CaCd2As2 (P-3m1), +3% biaxial strain in the (0001) plane
functional: LAK
strain energy: 15.78 meV per atom
mean in-plane normal stress in the tension-positive convention: 3.090 GPa

Ge4P2BrI (Cm), on the lattice of Ge4As2BrI
functional: DFT (PBEsol)
mean nearest-neighbor separation: 2.628 angstrom
average nearest-neighbor distance at the 6-coordinate P site: 2.712 angstrom

K2ScCuI6 (Fm-3m)
functional: PET-OMat-S (machine-learned potential)
remark: without LO-TO splitting
highest Γ-point phonon frequency: 181 1/cm

SnSi2O6 (C222), +1% uniaxial strain along [010]
functional: HSE06@PBE
calculated lowest direct bandgap: 5.135 eV

Mo2Co (I4/mcm)
functional: DFT (PBEsol)
density: 10.21 g/cm³
mean nearest-neighbor separation: 2.464 angstrom
lattice parameter a: 5.876 angstrom
lattice parameter c: 4.728 angstrom
average nearest-neighbor distance at the 15-coordinate Mo site: 2.856 angstrom

Pt₂SbAs (P6̄m2, No. 187)
functional: DFT (PBE)
remark: doubtful: it includes the strain energy of another functional's geometry
formation energy per atom: -0.3 eV atom⁻¹

HfTi₄N₅ (Immm, No. 71)
functional: DFT (PBEsol)
lattice parameter a: 3.021 angstrom
b-axis lattice constant: 4.279 angstrom
lattice parameter c: 15.12 angstrom
density: 7.479 g/cm³
mean nearest-neighbor separation: 2.111 angstrom

HfPt₂S₆ (C2/m, No. 12)
functional: r2SCAN+D3(BJ)-ATM
remark: doubtful: it includes the strain energy of another functional's geometry
formation energy per atom: -0.9 eV atom⁻¹